[HSE06 on r²SCAN geometries] low-density non-crystalline InGaZnO4 (mass density 4.75 g/cm³), O atom (bonded to 2 In and 2 Zn; to 2 In, 1 Ga and 1 Zn without the defect; 2.18 Å from the defect) at an O vacancy holding one H (charge -1; as H on metal; the missing O was bonded to 1 In, 1 Ga and 2 Zn; nearest metals Zn at 1.7 Å, Ga at 2.0 Å, Zn at 2.3 Å, In at 2.5 Å and Zn at 3.2 Å) (remark: such values missed their lab check; a learned potential made the glass; it may ionize in a larger cell; metals trap two of the electrons, and in HSE06 such forms are almost never as stable as charge +1): C_Q(¹⁷O) = -1.62 MHz
[RPBE ΔSCF on r²SCAN+rVV10 geometries] Mo(110) (clean surface), I atom (bonded to 3 Mo of the surface) of reacted HI (split into I (on Mo) and H (on Mo)), coverage 0.89 per nm² (remark: its lab check passed, but had no case like this; other products may be lower): Fermi-referenced I 3d5/2 XPS binding energy calibrated to a single measured peak = 620.22 eV
[ωB97M-V/C-PCM//B3LYP-D4] the aqueous cleavage of the Si-Si bond of SiHF-Si on an edge of a ten-atom cage cut from silicon and capped with H, as on a (100) face (a cluster model of silicon) by HF2⁻, 3 further explicit waters, etchant at 1 mol/L, associative path (remark: this method missed its lab check; no saddle was found, so a constrained structure stands in for it): G_rel of the 1st TS (forming Si–F bond, 25 °C, zero at separated reactants) = 53.4 kJ mol⁻¹
[RPBE] single Cu adatom at a close-packed step on Cu(100) with 50% Sb in the edge row, at every other site (remark: the adatom is metastable, as it's lower once it enters or rearranges the surface; the added element's arrangement is assumed): energy change on moving from the terrace to the foot of the step = -0.193 eV
[DFT (r2SCAN)] beta-Si3N4 (space group P63/m), interstitial Rh, charge -1 (remark: such values missed their lab check): initial-state N 1s core-level binding-energy shift relative to the perfect crystal (single atom 2.4 Å from the defect center, lower value of the 2 inequivalent sites at that distance) = -0.15 eV, N 1s BE shift vs. defect-free bulk in the initial-state approximation (single atom 2.4 Å from the defect centre, higher-valued of 2 environments at this distance) = 0.05 eV, initial-state N 1s core-level shift ΔEB with respect to the perfect crystal for the atom at 2.5 Å from the defect centre = -0.07 eV, initial-state N 1s core-level binding energy shift relative to the pristine crystal, averaged over 2 atoms at 2.9 Å from the defect center (lower value of 2 inequivalent site types at that distance) = -0.65 eV, average initial-state N 1s core-level shift (CLS, binding-energy scale) from pristine bulk for 2 atoms in the shell 2.9 Å from the defect center, higher in value of the shell's 2 environments = -0.52 eV, N 1s ΔBE (initial state, defective minus perfect crystal, 2-atom average at 3.0 Å from the defect center) = -0.42 eV
[optB88-vdW//rev-vdW-DF2] the reaction SiClN(CH3)2* → SiN(CH3)2* + Cl* on Si-terminated NbSi2(10-12) (remark: not checked against measurements): energy change of the surface reaction, each species adsorbed on its own = -0.27 eV
[r²SCAN on r²SCAN+rVV10 geometries] SiO2 (amorphous, Si:OH = 6:1, model formula Si36O75H6), reaction Si-OH + HF → Si-F + H2O of one molecule with one Si-OH bond, at one 1.62 Å bond picked for a low transition state, with the attacked Si bonded to 4 O, and the leaving O to 1 H and 1 Si at an angle of 118° to the bond (remark: barely checked against measurements; the glass is a bond-switching model; probably about 0.2 eV too low, to judge by coupled cluster on molecules; the highest of 2 saddles): energy of the transition state with respect to the separated reactants (free molecule and glass) = 0.44 eV, transition-state energy above the molecule's lowest state beside the bond = 0.93 eV
[r²SCAN+rVV10] H-terminated Si(001)-(2×1) under −1.5% in-plane strain, reaction SiH4(g) + H* → SiH3* + H2(g) (exchange with a surface group; the molecule's Si atom gives one of its own H atoms to the leaving group, and takes the surface's) at a surface Si atom, 2.29 nm² cell: TS distance between the two Si atoms that become bonded = 3.74 Å, TS distance between the Si and H atoms that become bonded = 2.84 Å, TS distance between the two H atoms that become bonded = 1.15 Å, TS bond length r(Si–H), shortest of 3 bonds broken in the reaction = 1.49 Å, TS bond length r(Si–H), longest of 3 bonds broken in the reaction = 1.65 Å, minimum possible magnitude of the imaginary frequency at the saddle point = 1053 cm⁻¹
[DFT (r2SCAN)] Sr (space group Im-3m), r2SCAN structure: mean Fermi velocity vF = 4.05 ×10⁵ m/s
[B2GP-PLYP-D3(BJ)//ωB97X-D3(BJ)] gas-phase dissociative electron attachment e⁻ + MgH(iPr) → Mg(iPr)⁻ + H (remark: not checked against measurements): thermochemical threshold at 0 K = 1.95 eV
[LAK on r²SCAN geometries] amorphous gallium-zinc oxide (5:1 Ga:Zn), Ga atom (neighbours O at 1.82, 1.90, 1.91 and 1.92 Å; nearest metal Ga at 3.04 Å; 1.59 Å from the defect) at an O vacancy (charge +1; the missing O was bonded to 3 Ga; nearest metals Ga at 1.6 Å, Ga at 2.0 Å, Ga at 2.1 Å, Zn at 3.1 Å and Ga at 3.1 Å) (remark: not checked against measurements; a learned potential made the glass; the isotropic part lacks core polarization; this form is never the stable one in HSE06): a_iso for ⁶⁹Ga = 99.0 MHz, smallest-magnitude principal component of the ⁶⁹Ga HFC tensor = 87.0 MHz, intermediate-magnitude ⁶⁹Ga A-tensor principal component = 89.0 MHz, ⁶⁹Ga hyperfine principal value (largest in magnitude) = 120 MHz
[HSE06 on r²SCAN geometries] amorphous Ga2O3, Ga atom (bonded to 5 O; 2.84 Å from the defect) at interstitial H (charge -1; as a hydroxyl; nearest metals Ga at 2.4 Å, Ga at 2.4 Å, Ga at 2.5 Å, Ga at 2.8 Å and Ga at 3.2 Å) (remark: such values missed their lab check; a learned potential made the glass; metals trap two of the electrons, and in HSE06 such forms are almost never as stable as charge +1; includes a lasting rearrangement of the glass): ⁷¹Ga QCC (C_Q) = 13.5 MHz
[optB88-vdW//rev-vdW-DF2] chain-C6 adsorbed on Si-terminated tetragonal MoSi2(112), chain-C6: a chain of bare carbon atoms (remark: the same calculation in rev-vdW-DF2 missed its lab check): ΔE_form (ref. CH4(g) and H2(g)) = 9.82 eV
[r²SCAN+rVV10] slab model of the orthorhombic Pca21 HfO2 (111) surface (free-standing, 5 cation layers), polar axis c, with 1 H2O taken up on each face and 1 × (H⁺ taken off on the positive face and H⁺ added on the negative face) per 45 Å² cell (remark: not checked against measurements): average bond length d_avg in cation layer 1 counted from the face on the positive side of the polarization = 2.135 Å, average bond length d_avg in cation layer 2 counted from the face on the positive side of the polarization = 2.131 Å, average bond length d_avg in cation layer 3 counted from the face on the positive side of the polarization = 2.131 Å, average bond length d_avg in cation layer 4 counted from the face on the positive side of the polarization = 2.130 Å, average bond length d_avg in cation layer 5 counted from the face on the positive side of the polarization = 2.119 Å
[r²SCAN with semicore states] amorphous indium-zinc oxide (1:3 In:Zn), O atom (bonded to 4 Zn at 1.87 to 2.40 Å), defect-free, quenched sample 2 (remark: such values missed their lab check; a learned potential made the glass): C_Q(¹⁷O) = 1.76 MHz
[DFT (r2SCAN)] In-Ga-Zn oxide (amorphous, 1:1:4 metal atomic ratio), O atom (bonded to 4 Zn at 1.92 to 2.07 Å), defect-free, quenched sample 4 (remark: such values missed their lab check; a learned potential made the glass): C_Q(¹⁷O) = 1.23 MHz, electric-field-gradient (EFG) asymmetry η = 0.28
[LAK ΔSCF on r²SCAN geometries] a-Ta2O5 between two TiN(001) contacts (5.2 extra O/nm²), O atom (bonded to 2 Ta at 1.83 to 2.02 Å with an angle of 139°; 4.0 Å into the amorphous Ta2O5 from the electrode's outer plane) in a stack (remark: atoms' shifts narrowly missed their lab check; one small model of the interface; the oxide's binding energies are probably too high): XPS binding energy of O 1s with respect to the Fermi level, calibrated to a single experimental line = 530.79 eV
[transition-state theory on ωB97M-V//PBE0-D3(BJ)] gas-phase reaction Ru(EtCp)Et(CO)2 + H2 → Ru(EtCp)H(CO)2 + C2H6 (remark: not checked against measurements; oxidative addition wasn't searched): log10 of the pseudo-first-order rate constant in s⁻¹ at 100 Pa of co-reactant and 200 °C = -17.9, log10 of the pseudo-first-order rate constant in s⁻¹ at 100 Pa of co-reactant and 300 °C = -14.0, log10 of the pseudo-first-order rate constant in s⁻¹ at 100 Pa of co-reactant and 400 °C = -11.3
[PBE0-D3(BJ)//ωB97X-D3(BJ)] reactant complex of the gas-phase reaction CoCp(CO) + Si(OH)(CH3)(OSiH3)2 → CoH(OSi(CH3)(OSiH3)2)Cp(CO), triplet; second reactant: a molecular model of a silanol beside a methyl; surface modeled: a low-k organosilicate (remark: not checked against measurements): relative enthalpy at 298 K (vs. separated reactants) = -41.1 kJ mol⁻¹
[PBE0-D3(BJ)//ωB97X-D3(BJ)] the gas-phase dissociative electron attachment e⁻ + BCl(NEtMe) → BCl + NEtMe⁻ (remark: not checked against measurements): thermochemical threshold at 0 K = 3.37 eV
[ωB97M-V//ωB97X-D3(BJ)] gas-phase dissociative electron attachment e⁻ + MoO2(OEt) → MoO(OEt) + O⁻ (remark: not checked against measurements): thermochemical threshold at 0 K = 4.72 eV
[CCSD(T)//PBE0-D3(BJ)] the gas-phase reaction CH3NCHC(CH2)OH → CH2C(OH)CHN + CH3: molar enthalpy of reaction at 298 K = 331.0 kJ mol⁻¹
[scalar-relativistic CCSD(T)] two-atom system of uncharged Br and Te in free space, lowest electronic state found, head-on collision, by centre-of-mass energy (remark: not checked against measurements): r_min at 1 eV = 1.981 Å, r_min at 3 eV = 1.894 Å, r_min at 10 eV = 1.719 Å, r_min at 30 eV = 1.492 Å, r_min at 100 eV = 1.195 Å, r_min at 300 eV = 0.930 Å
[RPBE//r²SCAN+rVV10] (010)-oriented NiSi with a bare surface (Pnma axes, b shorter than a and c), etch step CCl4(g) → CCl2 (on 2 Ni) + 2 Cl (each on 1 Si), where the CCl2 is held only through its Cl, with no bond from its C to the surface (CCl4 breaking its C-Cl bond), 1.13 nm² cell (remark: not checked against measurements; the surface is metastable, as it has a lower form): energy barrier from the adsorbed state = 0.11 eV, transition-state energy relative to the separated reactants = 0.38 eV, largest cumulative energy rise between any state and a later one on the reaction pathway = 0.38 eV